At the binary-encounter-Bethe (BEB) theory on Hartree-Fock orbitals with an ωB97M-V threshold level, gaseous WO2F (name: fluorodioxotungsten) (remark: not checked against measurements; Hartree-Fock's electronic state may differ from DFT's) shows a maximum total electron-impact ionization cross section of 7.17 Å² and a peak position of the electron-impact ionization cross section of 102 eV.
According to binary-encounter-Bethe (BEB) theory on Hartree-Fock orbitals with an ωB97M-V threshold, gaseous ZrCl2(OiPr) (name: dichloro(isopropoxo)zirconium) (remark: not checked against measurements; Hartree-Fock's electronic state may differ from DFT's) has a maximum total electron-impact ionization cross section of 19.2 Å² and a peak position of the electron-impact ionization cross section of 76 eV.
At the binary-encounter-Bethe (BEB) theory on Hartree-Fock orbitals with an ωB97M-V threshold level, gaseous Ir(acac) (name: (acetylacetonato)iridium) (remark: not checked against measurements; Hartree-Fock's electronic state may differ from DFT's) shows a maximum total electron-impact ionization cross section of 21.4 Å² and a peak position of the electron-impact ionization cross section of 77 eV.
At the binary-encounter-Bethe (BEB) theory on Hartree-Fock orbitals with an ωB97M-V threshold level, gaseous IrMeF3 (name: trifluoro(methyl)iridium) (remark: not checked against measurements; Hartree-Fock's electronic state may differ from DFT's; a ground state's spin is unsure) shows a maximum total electron-impact ionization cross section of 9.45 Å² and a peak position of the electron-impact ionization cross section of 106 eV.
According to binary-encounter-Bethe (BEB) theory on Hartree-Fock orbitals with an ωB97M-V threshold, gaseous AuMe(N2) (name: (dinitrogen)(methyl)gold) (remark: not checked against measurements; Hartree-Fock's electronic state may differ from DFT's) has a maximum total electron-impact ionization cross section of 11.5 Å² and a peak position of the electron-impact ionization cross section of 82 eV.
At the binary-encounter-Bethe (BEB) theory on Hartree-Fock orbitals with an ωB97M-V threshold level, gaseous GeBr2I (name: dibromoiodogermyl radical) (remark: not checked against measurements) shows a maximum total electron-impact ionization cross section of 15.9 Å² and a peak position of the electron-impact ionization cross section of 58 eV.
At the binary-encounter-Bethe (BEB) theory on Hartree-Fock orbitals with an ωB97M-V threshold level, gaseous TiCpCl2 (name: dichloro(cyclopentadienyl)titanium) (remark: not checked against measurements; Hartree-Fock's electronic state may differ from DFT's) shows a maximum total electron-impact ionization cross section of 19.7 Å² and a peak position of the electron-impact ionization cross section of 74 eV.
According to binary-encounter-Bethe (BEB) theory on Hartree-Fock orbitals with an ωB97M-V threshold, gaseous LaCl3 (name: lanthanum trichloride) (remark: not checked against measurements; Hartree-Fock's electronic state may differ from DFT's) has a maximum total electron-impact ionization cross section of 14.4 Å² and a peak position of the electron-impact ionization cross section of 68 eV.
According to binary-encounter-Bethe (BEB) theory on Hartree-Fock orbitals with an ωB97M-V threshold, gaseous NiI2 (name: nickel diiodide) (remark: not checked against measurements; Hartree-Fock's electronic state may differ from DFT's) has a maximum total electron-impact ionization cross section of 13.0 Å² and a peak position of the electron-impact ionization cross section of 56 eV.
At the binary-encounter-Bethe (BEB) theory on Hartree-Fock orbitals with an ωB97M-V threshold level, gaseous Y(EtCp)2 (name: bis(ethylcyclopentadienyl)yttrium) (remark: not checked against measurements; Hartree-Fock's electronic state may differ from DFT's) shows a maximum total electron-impact ionization cross section of 36.7 Å² and a peak position of the electron-impact ionization cross section of 70 eV.
At the binary-encounter-Bethe (BEB) theory on Hartree-Fock orbitals with an ωB97M-V threshold level, gaseous ZrCl2(OtBu) (name: (tert-butoxo)dichlorozirconium) (remark: not checked against measurements; Hartree-Fock's electronic state may differ from DFT's) shows a maximum total electron-impact ionization cross section of 21.6 Å² and a peak position of the electron-impact ionization cross section of 76 eV.
According to binary-encounter-Bethe (BEB) theory on Hartree-Fock orbitals with an ωB97M-V threshold, gaseous Ir(hfac)(C2H4)2 (name: bis(ethylene)(hexafluoroacetylacetonato)iridium) (remark: not checked against measurements; Hartree-Fock's electronic state may differ from DFT's) has a maximum total electron-impact ionization cross section of 30.6 Å² and a peak position of the electron-impact ionization cross section of 94 eV.